[r²SCAN with half a core hole] amorphous InGaZnO4 quenched at 270 K/ps, O atom (neighbours Ga at 1.83 Å (which has 4 O), Ga at 1.87 Å (4 O), In at 2.16 Å (5 O); 2.41 Å from the defect) at an O vacancy (charge +2; the missing O was bonded to 3 In and 1 Ga; nearest metals In at 2.2 Å, In at 2.3 Å, Ga at 2.3 Å, In at 2.7 Å and In at 3.4 Å) (remark: such values missed their lab check; a learned potential made the glass; the structure isn't a minimum in HSE06): O K-edge NEXAFS onset shift referenced to the same atom without the defect = 0.08 eV, O K-edge XAS centroid shift vs. the same atom in the defect-free structure = -0.15 eV
[transition-state theory on ωB97M-V//r²SCAN+rVV10] non-crystalline Al2O3 with 7.2 surface OH groups per square nanometer, reaction C2H5S* + H2 → EtSH + H* at a full inhibitor layer of ethanethiol (bound by EtSH + OH* → C2H5S* + H2O; 4.5 per nm²), surface cell area 1.11 nm², p = 10 Pa (remark: r2SCAN+rVV10 missed its lab check on layers' densities and losses; one patch of a glass that a learned potential made; the slab has a lower form): activation energy from the local Arrhenius slope for gaseous product desorption at 250 °C = 0.65 eV, log10 of the first-order rate constant for desorption of the gaseous product in s⁻¹ at 250 °C = 10.4
[r²SCAN+rVV10] one Bi atom on freestanding single-layer h-BN with an isolated N monovacancy, adsorption geometry, approach from the underside (remark: this method missed its lab check): height relative to the layer mid-plane (negative below) = -1.98 Å
[transition-state theory on r²SCAN+rVV10] amorphous HfO2 with 6.7 OH per nm², reaction O-H* + MoCl5 → O-MoCl4* + HCl at a full inhibitor layer of 3-hexyne (bound by hexyne + H* → C6H11*; 2.5 per nm²), 1.19 nm² cell, gas at 10 Pa (remark: not checked against measurements; an unconfirmed saddle; one patch of a glass that a learned potential made; with estimated vibrations): log10 γ (γ = reaction probability per collision) at 400 °C = -3.1
[optB88-vdW//rev-vdW-DF2] Langmuir–Hinshelwood step RuF5* + AlH3* → AlH3F* + RuF4* on Ru(0001) (remark: this method puts whole depositions too far uphill): energy change of the surface reaction, each species adsorbed on its own = -2.26 eV
[HSE06 on r²SCAN geometries] a-InGaZnO (In:Ga:Zn = 10:1:1), In atom (neighbours O at 2.07, 2.09, 2.12, 2.18 and 2.22 Å; nearest metal Zn at 3.30 Å; 2.28 Å from the defect) at an O vacancy (charge +2; the missing O was bonded to 3 In and 1 Zn; nearest metals Zn at 2.1 Å, In at 2.2 Å, In at 2.3 Å, In at 2.3 Å and Ga at 3.4 Å) (remark: such values missed their lab check, which had only other elements; a learned potential made the glass): ¹¹⁵In C_Q = 268 MHz, EFG asymmetry parameter η = 0.51
[DD-r²SCAN] α-quartz SiO2 [P3221], N on O's site, net spin 2 μB at charge +1 and 1 μB at charge 0 (remark: such values missed their lab check): luminescence band width at 0 K for capture of an electron by the defect with charge +1 = 0.77 eV, luminescence band width at 0 K for capture of a hole by the defect with charge 0 = 0.73 eV
[r2SCAN] cubic Si [#227], interstitial Al at a vacancy Frank partial dislocation, Burgers vector 1/3⟨111⟩, line along ⟨110⟩, fault plane (111), core structure: 5/7 ring, with every atom fourfold, one defect per 15.4 Å of line: nearest-neighbor distance of Al in bulk, q = +1 = 2.48 Å, Lowdin charge of Al, bulk defect in charge state +1 = 0.24 e
[r²SCAN with a full core hole] a-InGaZnO (In:Ga:Zn = 1:3:6), O atom (neighbours Ga at 1.80 Å (which has 4 O), Ga at 1.85 Å (4 O), Zn at 2.06 Å (4 O); 3.22 Å from the defect) at an O vacancy (charge +2; the missing O was bonded to 2 Ga and 1 Zn; nearest metals Ga at 1.8 Å, Zn at 2.0 Å, Ga at 2.7 Å, Zn at 3.0 Å and Zn at 3.5 Å) (remark: such values missed their lab check; a learned potential made the glass; includes a lasting rearrangement of the glass): O K-edge NEXAFS onset shift referenced to the same atom without the defect = -0.76 eV, O K-edge XAS centroid shift vs. the same atom in the defect-free structure = -0.19 eV
[RPBE ΔSCF on r²SCAN+rVV10 geometries] bare NiSi (010) substrate (Pnma axes, b < a, c), C atom (bonded to 3 H and Si; one of 3 alike) of intact adsorbed SiMe3(NMe2), coverage 0.89 × 10¹⁴ cm⁻² (remark: not checked against measurements; the thin slab distorts; the surface is metastable, as it has a lower form): C 1s binding energy plus the adsorbate-free surface's work function, minus the 1s binding energy of C bonded to 3 H and one Si in gas-phase Me3SiNMe2 = -0.56 eV
[optB88-vdW//rev-vdW-DF2] the reaction W(CO)2* → W(CO)* + CO* on W(110) (remark: this method puts whole depositions too far uphill): energy change of the surface reaction, each species adsorbed on its own = 0.79 eV
[optB88-vdW//rev-vdW-DF2] PF/NiAl(110) with mixed Al/Ni termination (remark: the same calculation in rev-vdW-DF2 missed its lab check): formation energy (gas-phase references: HF, PH3, H2) = -1.36 eV
[LAK on r²SCAN geometries] a-InGaZnO (In:Ga:Zn = 2:1:1), O atom (bonded to 1 In and 2 Ga at 1.89 to 2.06 Å), quenched sample no. 5, free of defects (remark: such values missed their lab check; a learned potential made the glass): NQCC C_Q for ¹⁷O = 4.43 MHz
[r²SCAN on r²SCAN+rVV10 geometries] pristine Ir(111), C atom (bonded to 2 H and 2 C) of intact adsorbed EtCOOH, coverage 0.98 × 10¹⁴ cm⁻² (remark: the hole is probably overscreened in this small cell; a charge-transfer final state, so the main line may lie higher): q_Bader(C) with the core hole (hole charge included) = -1.07 e, Bader electrons gained by the adsorbate upon core-hole creation (overestimates the charge transfer) = 0.42
[collision-limit rate theory on r²SCAN-D4//ωB97X-D3(BJ)] reaction ScCl3(g) + SiH2Cl2(g) → Sc(SiHCl2)Cl2(g) + HCl(g) (remark: not checked against measurements; no saddle was found, and the real rate may be far lower; a second search found a slower path, over a saddle): upper bound on log10(k∞/cm³ molecule⁻¹ s⁻¹) at 100 °C = -31.3, upper bound on log10(k∞/cm³ molecule⁻¹ s⁻¹) at 200 °C = -26.7, upper bound on log10(k∞/cm³ molecule⁻¹ s⁻¹) at 300 °C = -23.7, upper bound on log10(k∞/cm³ molecule⁻¹ s⁻¹) at 400 °C = -21.6
[vdW-DF2] HfCl4 on θ-TaN(0001) with a full NH layer in place of the next N layer, coverage 1.12 × 10¹⁴ cm⁻², molecular state (remark: an idealized termination): shortest Hf_ads–N_surf bond distance = 2.38 Å